Calculations on YZnNS (R-3m) with rVV10 yield an enthalpy of formation of -0.97 eV atom⁻¹. With DFT (r2SCAN), we obtain for wakefieldite (yttrium vanadate) (+0.5% uniaxial strain along [001]) an average transverse strain of -0.148 %.